## SrCaSb (I4/mmm, tetragonal)
r2SCAN+rVV10 results
formation energy: -1.12 eV per atom

## CsNa2BP2 (I4/mmm, tetragonal)
G₀W₀@r2SCAN results
computed excess of the least direct gap over the band gap by G0W0, before the exciton: 0.06 eV